First-principles data

BaNiIrCu (space group R3m) | r2SCAN meta-GGA | minimum Ni–Ir interatomic distance: 2.45 Å | minimum Ir–Cu interatomic distance: 2.47 Å | minimum Ba–Ni interatomic distance: 2.95 Å
LaCuF5 (space group C2/c) | r2SCAN meta-GGA | minimum Cu–F interatomic distance: 1.86 Å | minimum La–F interatomic distance: 2.32 Å
CrGeON (space group P4/nmm) | r²SCAN+rVV10 | minimum Cr–N interatomic distance: 1.93 Å | minimum Ge–O interatomic distance: 2.07 Å
Zr6MoAu (space group I4/mmm) | r2SCAN meta-GGA | minimum Zr–Au interatomic distance: 2.91 Å | minimum Zr–Mo interatomic distance: 2.91 Å | shortest Zr–Zr bond length: 3.09 Å
La5GeTe4 (space group I4/m) | r²SCAN+rVV10 | minimum La–Ge interatomic distance: 3.04 Å | minimum La–Te interatomic distance: 3.22 Å
Ce3UO8 (space group R-3m) | r²SCAN+U | minimum U–O interatomic distance: 2.13 Å | minimum Ce–O interatomic distance: 2.33 Å
Ba3Zn4Sn4 (space group Immm) | r2SCAN meta-GGA | minimum Zn–Sn interatomic distance: 2.65 Å | minimum Ba–Zn interatomic distance: 3.51 Å
La2ZnSb (space group Amm2) | r²SCAN+rVV10 | minimum Zn–Sb interatomic distance: 2.84 Å | minimum La–Zn interatomic distance: 3.20 Å
CaAu4Ga2 (space group I4/mmm) | r2SCAN meta-GGA | shortest Ga–Ga bond length: 2.69 Å | shortest Au–Au bond length: 2.79 Å | minimum Ca–Au interatomic distance: 2.95 Å
Cs2BiPuO6 (space group Fm-3m) | r²SCAN+U | minimum Pu–O interatomic distance: 2.03 Å | minimum Bi–O interatomic distance: 2.38 Å | minimum Cs–O interatomic distance: 3.12 Å
Fe2Ni3Pd3 (space group Pmmm) | r2SCAN meta-GGA | minimum Fe–Ni interatomic distance: 2.55 Å | minimum Ni–Pd interatomic distance: 2.56 Å
La7Br12Cl (space group R-3) | r²SCAN+rVV10 | minimum La–Cl interatomic distance: 2.76 Å | minimum La–Br interatomic distance: 3.03 Å
Li6BrCl5 (space group C2/m) | r2SCAN meta-GGA | minimum Li–Cl interatomic distance: 2.51 Å | minimum Li–Br interatomic distance: 2.66 Å
RbPaAs2 (space group R-3m) | r²SCAN+rVV10 | minimum Pa–As interatomic distance: 2.85 Å | minimum Rb–As interatomic distance: 3.51 Å
Ba2NpF8 (space group C2/m) | r2SCAN meta-GGA | minimum Np–F interatomic distance: 2.17 Å | minimum Ba–F interatomic distance: 2.62 Å
LaAg2Sn2 (space group I4/mmm) | r2SCAN meta-GGA | minimum Ag–Sn interatomic distance: 2.77 Å | minimum La–Sn interatomic distance: 3.52 Å